The band of the bend of OH bonded to Si (mixed with the motion of the slab's own bonds; Si-O stretch of OH bonded to Si; the 2nd highest in wavenumber of 3 such; one mode per cell) at the reacting site before the step O-H* + SiMe3(NMe2) → O-SiMe2(NMe2)* + CH4 on amorphous SiO2 with a surface OH density of 4.1 nm⁻² (simulation cell of 1.5 nm²) was studied in GGA-PBEsol (remark: not checked against measurements; one small patch, and a learned potential made the glass; less sure, as it couples to atoms that were held; rough, from few k-points), where its IR intensity per cell summed over both in-plane directions equals 190 km/mol.